Calculations on cobalt sulfarsenide (space group P213) with revTPSS (remark: doubtful: it includes the strain energy of another functional's geometry) yield a heat of formation of -0.47 eV/atom.
Calculations on a Sn dopant on an As site (site 2 of 2) in In7P3As4 (space group R3) (substituted fraction x = 1/8) with HSE06 (remark: doubtful: it includes the strain energy of another functional's geometry) yield a substitution energy of 2.04 eV.
Calculations on a neutral missing Pt atom in Zr2PtGe2 (space group P4/mbm) (30-atom simulation cell, with respect to the elemental phases) with vdW-DF-cx (remark: doubtful: it includes the strain energy of another functional's geometry) yield an energy of formation of 2.46 eV.
With PBEsol+D3(BJ), we obtain for the MgB2S4 (100) surface (space group I4/m) (13.5 Å thick) an E_vac − E_VBM of 6.10 eV.
Calculations on B2 PdAl with r2SCAN yield a near-Fermi-level density of states (DOS, window half-width ≈ 0.4 eV) of 0.302 states/eV per atom.
Calculations on a neutral missing Bi atom (site 1 of 3) in RhAu2Bi4 (space group C2/m) (28-atom simulation cell, with respect to the elemental phases) with r2SCAN yield an energy of formation of 1.45 eV.
Calculations on HfZrCrMn3 (space group R3m) with r2SCAN (remark: doubtful) yield a magnetization M of 0.52 μB per atom.
Calculations on a Ru dopant on an Ir site in TiTaIr2Co4 (space group P4mm) (substituted fraction x = 1/8) with MACE-MPA-0 (machine-learned potential) yield a substitution energy of 0.63 eV.